Fe_i diffusion in zircon (ZrSiO4) (path: the lowest for long-range travel along one line, charge +3) was studied in DFT-PBEsol (remark: not checked against measurements), where its migration barrier equals 0.24 eV and its migration volume (positive if pressure raises the barrier) equals 0.9 Å³.

K migration by the vacancy mechanism in MoSi2 (I4/mmm) (on Si's site, paired with a vacancy of Si) was studied in optB86b-vdW on r²SCAN geometries (remark: not checked against measurements; activation energies built on it missed their lab check), where its migration barrier (within the (001) plane) equals 1.36 eV, its upper bound on the migration barrier (in all three dimensions) equals 2.08 eV and its top of the highest hop in which the guest moves (above the lowest guest-vacancy pair) equals 0.25 eV.

Within PBEsol on r²SCAN geometries, cadmium diffusion via vacancies in TiSi2 (Fddd) (substitutional on the Si site, paired with V_Si, lattice parameters a < b < c) (remark: not checked against measurements; activation energies built on it missed their lab check) is found to have a migration barrier (within the (001) plane) of 1.09 eV, a upper bound on the migration barrier (in all three dimensions) of 1.25 eV and a top of the highest hop in which the guest moves (above the lowest guest-vacancy pair) of 0.95 eV.

diffusion of the pair of substitutional Ge and a vacancy on Ni sites in bulk CsCl-type NiAl was studied in RPBE (remark: not checked against measurements), where its migration barrier equals 2.45 eV.